Calculated properties

Q: What does DFT (PBEsol) give for CuAgZn$_{4}$In$_{2}$Se$_{8}$ in Amm2?
A: The electron effective mass is 0.04 m_0.

Q: What does rVV10 give for a sheet of ordered InSe$_{0.5}$S$_{0.5}$ in P6$_{3}$mc (1 ML)?
A: The electron effective mass is 0.20 m_0.

Q: What does PBE+D3(BJ) give for CdTeMoO$_{6}$ in P$\bar{4}$2$_{1}$m?
A: The electron effective mass is 1.61 m_0.

Q: What does DFT (PBE) give for HfSiO$_{4}$ in I$\bar{4}$m2 (remark: doubtful)?
A: The electron effective mass is 1.10 m_0.

Task: estimate the DFT-LDA result for ordered Mg$_{0.5}$Zn$_{0.5}$Cl$_{2}$ in C2/m.
Answer: electron effective mass 0.43 m_0

Q: What does DFT-LDA give for ordered W$_{0.5}$Mo$_{0.5}$Te$_{2}$ in C2/m (remark: doubtful)?
A: The electron effective mass is 0.47 m_0.

Q: What does DFT (PBE) give for a sheet of ordered W$_{0.5}$Mo$_{0.5}$O$_{3}$ in Pmc2$_{1}$ (2L)?
A: The electron effective mass is 0.51 m_0.

Task: estimate the r2SCAN meta-GGA result for In$_{4}$Ga$_{2}$P$_{3}$As$_{3}$ in Cm.
Answer: electron effective mass 0.05 m_0

Q: What does rev-vdW-DF2 give for ordered SnSe$_{0.625}$S$_{0.375}$ in Cm?
A: The electron effective mass is 0.21 m_0.

Task: estimate the TPSS result for In4Se3S in Cm.
Answer: electron effective mass 0.11 m_0

Task: estimate the r2SCAN+D3(BJ) result for a sheet of ordered In$_{0.5}$Ga$_{0.5}$Se$_{0.5}$Te$_{0.5}$ in R3m (1 ML) (remark: doubtful).
Answer: electron effective mass 0.17 m_0

Q: What does PW91 give for Ca$_{2}$Ti$_{2}$O$_{5}$S in Amm2?
A: The electron effective mass is 0.88 m_0.